Q: What does HISS give for a (001)-oriented surface of monoclinic ScGaO3 (space group C2/c, No. 15) (7.9 Å slab)?
A: The electron affinity χ is 2.44 eV.

Q: What does optB88-vdW give for orthorhombic Cu2ZnPbSe4 (space group Fmm2, No. 42)?
A: The calculated band gap Eg is 0.00 eV.